Simulation summary

Compound, Symmetry, Method, Result
Ti4AuInN2, P-6m2, r²SCAN, per-atom electron population of the occupied In(5p) states 2.3; In 5p-band center vs. EF (occupied states) -3.30 eV; per-atom electron population of the occupied N(2p) states 4.1; N 2p-band center vs. EF (occupied states) -5.65 eV
Sr₂MgIn₂, #12, r²SCAN, per-atom electron population of the occupied In(5s) states 1.5; In 5s-band center vs. EF (occupied states) -5.26 eV; per-atom electron population of the occupied In(5p) states 3.2; In 5p-band center vs. EF (occupied states) -1.29 eV
SrHf₁₅O₃₁, #1, r²SCAN, per-atom electron population of the occupied Hf(5d) states 1.7; DOS-weighted average of E − E_VBM over occupied Hf 5d states -3.33 eV; per-atom electron population of the occupied O(2p) states 4.9; DOS-weighted average of E − E_VBM over occupied O 2p states -2.34 eV
Rh₂Ir₃Pt₂, #65, r²SCAN, per-atom electron population of the occupied Rh(4d) states 8.2; Rh 4d-band center vs. EF (occupied states) -3.11 eV; per-atom electron population of the occupied Ir(5d) states 7.8; Ir 5d-band center vs. EF (occupied states) -3.98 eV; per-atom electron population of the occupied Pt(5d) states 8.9; Pt 5d-band center vs. EF (occupied states) -3.60 eV
Tb2CdGe2, P4/mbm, r²SCAN, per-atom electron population of the occupied Ge(4p) states 3.1; Ge 4p-band center vs. EF (occupied states) -2.81 eV
Be2InO2(PO4), C2/c, r²SCAN, per-atom electron population of the occupied In(5s) states 0.5; DOS-weighted average of E − E_VBM over occupied In 5s states -4.89 eV; per-atom electron population of the occupied In(5p) states 0.7; DOS-weighted average of E − E_VBM over occupied In 5p states -3.32 eV; per-atom electron population of the occupied P(3p) states 1.1; DOS-weighted average of E − E_VBM over occupied P 3p states -5.44 eV
Sr4SnBi, P4/mmm, r²SCAN, per-atom electron population of the occupied Bi(6p) states 4.9; Bi 6p-band center vs. EF (occupied states) -2.68 eV
BaCaSe₂, #194, r2SCAN+rVV10, per-atom electron population of the occupied Ba(5p) states 6.0; DOS-weighted average of E − E_VBM over occupied Ba 5p states -12.44 eV; per-atom electron population of the occupied Se(4p) states 5.4; DOS-weighted average of E − E_VBM over occupied Se 4p states -1.42 eV
La₆CoIrPt₂, #146, r²SCAN, per-atom electron population of the occupied Ir(5d) states 8.0; Ir 5d-band center vs. EF (occupied states) -2.74 eV; per-atom electron population of the occupied Pt(5d) states 8.9; Pt 5d-band center vs. EF (occupied states) -3.73 eV
Mg₃Al₇Si₄O₂₂, #38, r²SCAN, per-atom electron population of the occupied Al(3p) states 0.7; DOS-weighted average of E − E_VBM over occupied Al 3p states -5.14 eV; per-atom electron population of the occupied Si(3p) states 0.9; DOS-weighted average of E − E_VBM over occupied Si 3p states -5.74 eV; per-atom electron population of the occupied O(2p) states 5.2; DOS-weighted average of E − E_VBM over occupied O 2p states -3.87 eV
RbTlZrBr6, P-31c, r2SCAN+rVV10, per-atom electron population of the occupied Br(4p) states 5.4; DOS-weighted average of E − E_VBM over occupied Br 4p states -1.46 eV
Li₃MnBr₆, #14, r2SCAN+U+rVV10, per-atom electron population of the occupied Mn(3d) states 5.1; DOS-weighted average of E − E_VBM over occupied Mn 3d states -3.74 eV; per-atom electron population of the occupied Br(4p) states 5.6; DOS-weighted average of E − E_VBM over occupied Br 4p states -1.63 eV
Pd5BiSb, P4/mmm, r²SCAN, per-atom electron population of the occupied Pd(4d) states 9.4; Pd 4d-band center vs. EF (occupied states) -3.06 eV; per-atom electron population of the occupied Bi(6s) states 1.7; Bi 6s-band center vs. EF (occupied states) -11.44 eV; per-atom electron population of the occupied Bi(6p) states 3.1; Bi 6p-band center vs. EF (occupied states) -4.21 eV
NbPd₂Au₆, #12, r²SCAN, per-atom electron population of the occupied Nb(4d) states 4.2; Nb 4d-band center vs. EF (occupied states) -3.09 eV; per-atom electron population of the occupied Pd(4d) states 9.3; Pd 4d-band center vs. EF (occupied states) -2.98 eV; per-atom electron population of the occupied Au(5d) states 9.7; Au 5d-band center vs. EF (occupied states) -4.64 eV
Cr₂Ni₅Ir₂, #2, r²SCAN, per-atom electron population of the occupied Cr(3d) states 5.0; Cr 3d-band center vs. EF (occupied states) -2.34 eV; per-atom electron population of the occupied Ni(3d) states 8.8; Ni 3d-band center vs. EF (occupied states) -2.06 eV; per-atom electron population of the occupied Ir(5d) states 8.0; Ir 5d-band center vs. EF (occupied states) -3.75 eV
Sr₆ZnGa, #139, r²SCAN, per-atom electron population of the occupied Zn(3d) states 10; Zn 3d-band center vs. EF (occupied states) -7.26 eV; per-atom electron population of the occupied Ga(4s) states 1.7; Ga 4s-band center vs. EF (occupied states) -5.64 eV; per-atom electron population of the occupied Ga(4p) states 3.5; Ga 4p-band center vs. EF (occupied states) -0.99 eV